1. Pca2_1 ZrO<sub>2</sub> (011) slab in vacuum (6 cation layers), polarization along c, 1 OH⁻ adsorbed on the positive surface and 1 H⁺ on the negative surface per 38 Å² cell: one-shot HSE06 on r²SCAN+rVV10 orbitals and geometries (remark: not checked against measurements; sensitive to the arrangement of H; the k-mesh can miss a band edge) electron affinity (from the bulk band edge, polarization's positive face) 2.36 eV, electron affinity (from the bulk band edge, polarization's negative face) 1.33 eV
2. Pca2_1 HfO<sub>2</sub> (110) slab in vacuum (8 cation layers), top and bottom surfaces each with 4 adsorbed H<sub>2</sub>O per 36 Å² cell, polar direction c: r²SCAN+rVV10 (remark: not checked against measurements; some molecules are loosely bound and turn easily; sensitive to the arrangement of H; the k-mesh can miss a band edge) electron affinity (from the bulk band edge, mean of both faces) 1.75 eV
3. Pca2_1 Hf<sub>0.5</sub>Zr<sub>0.5</sub>O<sub>2</sub> (001) slab in vacuum (8 cation layers), [001] polar axis, Hf and Zr on alternating atomic planes, coverage per 26 Å² of 1 OH⁻ (positive face) and 1 H⁺ (negative face): HSE06 on r²SCAN+rVV10 geometries (remark: not checked against measurements; sensitive to the arrangement of H; the k-mesh can miss a band edge) electron affinity (from the bulk band edge, polarization's positive face) 1.94 eV, electron affinity (from the bulk band edge, polarization's negative face) 1.55 eV
4. a free-standing (110) film of 10 cation layers cut from zinc blende (F-43m) AlN, indexed on a 4.4 × 4.4 × 4.4 Å cell, bare: one-shot HSE06 on r²SCAN+rVV10 orbitals and geometries (remark: not checked against measurements; the k-mesh can miss a band edge) electron affinity (from the bulk band edge, mean of both faces) 2.53 eV
5. free-standing rutile (P42/mnm) TiO<sub>2</sub>(100) slab with 6 cation layers, 2 by 2 cell, each surface having taken up 3 HCl for every 54 Å²: one-shot HSE06 on r²SCAN+rVV10 orbitals and geometries (remark: not checked against measurements; sensitive to the arrangement of H; one-shot gaps come out too wide in this compound; the k-mesh can miss a band edge) electron affinity (from the bulk band edge, face with the higher vacuum level) 5.02 eV, electron affinity (from the bulk band edge, face with the lower vacuum level) 4.95 eV
6. free-standing rutile (P42/mnm) SnO<sub>2</sub>(001) slab with 11 cation layers, nothing adsorbed on either face: r²SCAN+rVV10 (remark: not checked against measurements; the k-mesh can miss a band edge) electron affinity (from the bulk band edge, mean of both faces) 4.83 eV
7. a free-standing (100) film of 6 cation layers cut from rutile (P42/mnm) GeO2, bare: HSE06 on r²SCAN+rVV10 geometries (remark: not checked against measurements; the k-mesh can miss a band edge) electron affinity (from the bulk band edge, mean of both faces) 5.84 eV